Simulation summary

With r2SCAN on HSE06 geometries, we obtain for the Sr_{Hf} defect in monoclinic HfO2 [P2_1/c, no. 14] (charge -1, spin 1/2, about C1 symmetry, nucleus: Hf with 7 O at 2.04 to 2.23 Å, 6.77 Å from the atom with the most spin) (remark: this charge is never the stable one; the isotropic part lacks core polarization) an isotropic hyperfine coupling constant of ¹⁷⁷Hf of 2.63 MHz and a ¹⁷⁷Hf anisotropic hyperfine parameter b (A∥ = a + 2b) of 0.32 MHz.